crystal & space group & case & functional & result \\
\hline
cubic Rb₂WCl₆ & Fm3̄m & - & SevenNet-l3i5 (machine-learned potential) & polycrystalline shear modulus in the Voigt-Reuss-Hill approximation 3.70 GPa; Hill Young's modulus E_H 9.96 GPa; elastic stiffness coefficient c11 13.60 GPa; elastic stiffness coefficient c12 9.44 GPa; elastic stiffness coefficient c44 5.44 GPa; Poisson's ratio (Voigt–Reuss–Hill average) 0.347 \\
Cd2SSe & P3m1 & - & PET-OMat-S (machine-learned potential) & heat of formation -0.63 eV atom⁻¹ \\
tetragonal MnFePtCo & P4mm & +2.4% biaxial strain in the (100) plane & PET-OMat-S (machine-learned potential) & E_strain 10.81 meV/atom; mean in-plane stress (negative in compression) 5.619 GPa \\
cubic Rb₄Ca₃CdCl₁₂ & Im3̄m & -0.75% uniaxial strain along [001] & DFT (LDA) & ρ 2.988 g/cm3; ⟨d_NN⟩ 2.788 Å; minimum distance from Cd to its nearest neighbors 2.537 Å; distance from Cd to its farthest first-shell neighbor 2.562 Å; ⟨ε_⊥⟩ 0.120 % \\